First-principles data

MnFe6Ni (Pmm2)
functional: MEAM (force field)
lowest zone-center optical phonon frequency (negative if imaginary): 80.17 1/cm

Au2SiSe3 (Cmc21)
functional: DFT (PBEsol)
remark: doubtful
mean clamped-ion dielectric constant: 8.292
zero-frequency electronic refractive index (directional average): 2.880

Pd8Cu (I4/mmm)
functional: MACE-MPA-0 (machine-learned potential)
lowest zone-center optical phonon frequency (negative if imaginary): 99.94 1/cm

CuCoRhF6 (P312), up-up-down spin configuration
functional: TM
net magnetization: 0.11 μ_B/atom

KAg3ZrSe2S2 (Cmm2), biaxially strained by +1% in the (001) plane
functional: r²SCAN0
calculated band gap E_g: 3.04 eV

In3GaAs4 (Amm2), biaxially strained by +4.5% in the (001) plane
functional: r²SCAN50
average volume per atom: 28.8 Å3/atom

Zr2Pt2Te3Se5 (Pm), +0.8% [010] uniaxial strain
functional: HSE06 hybrid DFT
N(E) within ~0.4 eV of E_F: 0.106 states/eV per atom

Na4Y2ScInS8 (C2/m)
functional: TASK
strong optical absorption onset E_onset at 10 μm⁻¹: 3.680 eV
reflectance at 589 nm: 14.94 %
optical constant n at 589 nm: 2.260
Im(ñ) at 589 nm: 0.000
optical constant n at 193 nm: 2.081
Im(ñ) at 193 nm: 0.997

V3Mo2 (R-3m)
functional: PET-OMat-S (machine-learned potential)
ΔH_f: -0.11 eV atom⁻¹

WPt2Co (Cmcm), at 2 GPa
functional: r²SCAN+rVV10
remark: doubtful
average volume per atom: 14.0 Å3/atom

C26H12F2N2O4 (P21/c), at 2 GPa
functional: r²SCAN+D3(BJ)-ATM
calculated band gap E_g: 1.55 eV

AgInS (Ima2), at the lattice parameters of AgAuS
functional: HSE06+D3(BJ)
calculated band gap E_g: 0.00 eV

Cu2GeTe3 (Imm2), +1% uniaxial strain along [001]
functional: DFT (PBEsol)
average volume per atom: 26.2 Å3/atom

Sc7Ni2Te2 (Imm2), -3% [100] uniaxial strain
functional: r²SCAN+rVV10
N(E) within ~0.4 eV of E_F: 0.803 states/eV per atom
strain energy: 6.579 meV/atom
applied uniaxial stress (σ > 0 for tension): -3.406 GPa

Hg2ZnSe3 (P-3m1)
functional: HSE06 hybrid DFT
remark: doubtful: it includes the strain energy of another functional's geometry
ΔH_f: -0.22 eV atom⁻¹

Nb2TaVSi4Sb4 (I4mm)
functional: PBEsol+DMFT
largest long-lived d-shell local moment in the paramagnetic state: 0.150 Bohr magnetons
largest instantaneous d-shell magnetic moment: 1.851 Bohr magnetons
mass enhancement factor: 1.124

Pb2TiO4 (I4/mmm), at 12 GPa
functional: DFT (PBEsol)
average volume per atom: 12.9 Å3/atom

Ba4Au2BiP (Pmmm)
functional: HSE06 hybrid DFT
average volume per atom: 33.4 Å3/atom

Ga4S3Se2Te (Cm), on the lattice of In4S3Se2Te
functional: r²SCAN+D3(BJ)
calculated band gap E_g: 0.47 eV

SrCu3O4 (Pm-3n)
functional: SevenNet-l3i5 (machine-learned potential)
average volume per atom: 11.6 Å3/atom

LiNbRuGe (F-43m), at the lattice parameters of LiNbRuSi
functional: DFT (PBEsol)
Hill-averaged Poisson ratio: 0.310
longitudinal sound speed in the polycrystalline material: 6.293 km/s
transverse elastic wave velocity in the polycrystal: 3.304 km/s
Debye temperature from elastic constants: 463.1 K

Mn4Co5 (I4/mmm), under uniaxial strain of +3.6% in the [100] direction, other dimensions fixed
functional: r2SCAN meta-GGA
calculated band gap E_g: 0.00 eV

C8H6S2 (P21/c), -0.75% [001] uniaxial strain
functional: SCC-DFTB+LJ (tight binding)
electron effective mass: 7.59 m0

TiCr2B4 (Immm)
functional: MACE-MPA-0 (machine-learned potential)
B_0: 290 GPa